Calculated properties

Sc2Ni2Ge (space group Immm, No. 71), +3% biaxial strain in the (010) plane; r2SCAN+rVV10; density of electronic states g(E) within roughly 0.2 eV on either side of the Fermi level 0.646 states/eV per atom; strain energy Es 19.17 meV per atom; average in-plane stress (σxx + σyy)/2 (tensile > 0) 6.375 GPa